First-principles data

crystal, case, functional, nearest surface Ru distance from adsorbate C [Å], d(C–H) in the adsorbate [Å]
CH on O-precovered Ru(0001) (3.9 O/nm²), lateral cell area: 1.02 nm², rev-vdW-DF2, 2.00, 1.10